Computed values

DD-PBE0 on HSE06 geometries gives gallium incorporated on the silicon sublattice in low quartz (silica) (charge +1, spin 1, about C1 symmetry, nucleus: O with 1 Si at 1.61 Å and 1 Ga at 1.74 Å, 2.86 Å from the atom with the most spin) (remark: HSE06, which gave the structure, may spread the hole too far) an isotropic ¹⁷O hyperfine constant A_iso of -3.55 MHz, an axial component of the ¹⁷O hyperfine tensor, (A∥ − A_iso)/2 of 2.30 MHz, a nuclear quadrupole coupling constant of ¹⁷O of -6.01 MHz and a net spin within the atom's Voronoi cell of 0.045 electrons.
PBEsol on HSE06 geometries gives gold incorporated on the hafnium sublattice in monoclinic hafnium oxide (charge -2, spin 1/2, about C1 symmetry, nucleus: O with 2 Hf at 1.98 to 2.10 Å and 1 Au at 2.06 Å, 2.06 Å from the atom with the most spin) an isotropic ¹⁷O hyperfine constant A_iso of -53.0 MHz, an axial component of the ¹⁷O hyperfine tensor, (A∥ − A_iso)/2 of -14.8 MHz, a nuclear quadrupole coupling constant of ¹⁷O of -4.13 MHz and a net spin within the atom's Voronoi cell of 0.096 electrons.
DD-PBE0 on HSE06 geometries gives an oxygen divacancy in sinoite (disilicon dinitride oxide) (charge -1, spin 1/2, about Cs symmetry, nucleus: O with 2 Si at 1.63 Å, 3.62 Å from the atom with the most spin) an isotropic ¹⁷O hyperfine constant A_iso of -2.12 MHz, an axial component of the ¹⁷O hyperfine tensor, (A∥ − A_iso)/2 of -0.51 MHz, a nuclear quadrupole coupling constant of ¹⁷O of -5.17 MHz and a net spin within the atom's Voronoi cell of 0.004 electrons.
HSE06 gives cobalt incorporated on the zinc sublattice in wurtzite zinc oxide (charge 0, spin 3/2, about C3v symmetry, nucleus: O with 3 Zn at 1.97 Å and 1 Co at 1.99 Å, 1.99 Å from the atom with the most spin, mean of 4 alike) an isotropic ¹⁷O hyperfine constant A_iso of -12.2 MHz, an axial component of the ¹⁷O hyperfine tensor, (A∥ − A_iso)/2 of -2.23 MHz, a nuclear quadrupole coupling constant of ¹⁷O of 0.42 MHz, an asymmetry of the EFG tensor of 0.30, a net spin within the atom's Voronoi cell of 0.059 electrons and a l = 0 projected spin population in the atom's PAW sphere of 0.004 electrons.
HSE06 gives germanium incorporated on the aluminum sublattice next to an aluminum-site vacancy in corundum (alumina) (charge -1, spin 1/2, about C1 symmetry, nucleus: O with 3 Al at 1.77 to 1.84 Å, 2.7 Å from the atom with the most spin) an isotropic ¹⁷O hyperfine constant A_iso of -4.66 MHz, an axial component of the ¹⁷O hyperfine tensor, (A∥ − A_iso)/2 of -4.68 MHz, a nuclear quadrupole coupling constant of ¹⁷O of 3.98 MHz, an asymmetry of the EFG tensor of 0.16, a net spin within the atom's Voronoi cell of 0.025 electrons and a l = 0 projected spin population in the atom's PAW sphere of 0.001 electrons.
PBEsol on HSE06 geometries gives fluorine incorporated on the oxygen sublattice next to a fluorine interstitial in c-indium oxide (charge +1, spin 1/2, about C1 symmetry, nucleus: O with 4 In at 2.21 to 2.26 Å and 1 O at 2.46 Å, 2.46 Å from the atom with the most spin) an isotropic ¹⁷O hyperfine constant A_iso of -14.7 MHz, an axial component of the ¹⁷O hyperfine tensor, (A∥ − A_iso)/2 of -44.9 MHz, a nuclear quadrupole coupling constant of ¹⁷O of -5.09 MHz and a net spin within the atom's Voronoi cell of 0.287 electrons.
DD-PBE0 on HSE06 geometries gives tin incorporated on the gallium sublattice next to a zinc-site vacancy in monoclinic IGZO (P2/m) (Ga and Zn ordered in rows, charge 0, spin 1/2, about C1 symmetry, nucleus: O with 3 In at 2.20 to 2.22 Å, with the most spin) (remark: this charge is never the stable one) an isotropic ¹⁷O hyperfine constant A_iso of -49.3 MHz, an axial component of the ¹⁷O hyperfine tensor, (A∥ − A_iso)/2 of -124 MHz, a nuclear quadrupole coupling constant of ¹⁷O of -13.9 MHz and a net spin within the atom's Voronoi cell of 0.847 electrons.
r2SCAN on HSE06 geometries predicts that aluminum incorporated on the titanium sublattice next to an oxygen-site vacancy in rutile (titanium dioxide) (charge 0, spin 1/2, about C1 symmetry, nucleus: O with 2 Ti at 1.81 to 2.08 Å and 1 Al at 1.86 Å, 2.08 Å from the atom with the most spin) (remark: in a test radical the isotropic part was over 25% off the all-electron value) has an isotropic ¹⁷O hyperfine constant A_iso of 1.09 MHz and an axial component of the ¹⁷O hyperfine tensor, (A∥ − A_iso)/2 of -0.82 MHz.
PBEsol on HSE06 geometries gives antimony incorporated on the zirconium sublattice in m-zirconia (charge 0, spin 1/2, about C1 symmetry, nucleus: O with 1 Sb at 2.04 Å and 2 Zr at 2.09 to 2.17 Å, 2.04 Å from the atom with the most spin) (remark: this charge is never the stable one) an isotropic ¹⁷O hyperfine constant A_iso of -55.7 MHz, an axial component of the ¹⁷O hyperfine tensor, (A∥ − A_iso)/2 of -13.0 MHz, a nuclear quadrupole coupling constant of ¹⁷O of -4.33 MHz and a net spin within the atom's Voronoi cell of 0.085 electrons.